Simulation summary

According to r2SCAN, Mg2Sn3O8 (P-1) has a compression modulus of 136 GPa.

At the r2SCAN level, BaPd2Sn (P6_3/mmc) shows a compression modulus of 59 GPa.

According to r2SCAN, Ta2W4PdAu (Pmma) has a compression modulus of 262 GPa.

According to r2SCAN, ZnSeO3 (Pnma) has a compression modulus of 94 GPa.

At the r2SCAN level, Sc4Mo12N21 (P-62m) shows a compression modulus of 293 GPa.

According to r2SCAN, B4AsP3 (I-42m) has a compression modulus of 162 GPa.

According to r2SCAN, Ta3Co2Pd2 (I4/mmm) has a compression modulus of 216 GPa.

At the r2SCAN level, Li2RuAl (F-43m) shows a compression modulus of 89 GPa.